Computed values

Crystal & Case & Theory & Remark & E_seg(9→6), negative = favourable [eV] \\
\hline
H/Si(001)-(2×1) with ε∥ = −1.5% & neutral C atom on Si's site, A = 2.29 nm² per surface cell & ωB97M-V//r²SCAN+rVV10 & r2SCAN+rVV10 missed its lab check & -0.04 \\
clean strained-Si (001) surface (2×1, −3.0% in-plane strain) & neutral Ge atom on Si's site, A = 2.22 nm² per surface cell & r²SCAN+rVV10 & this method missed its lab check & 0.00 \\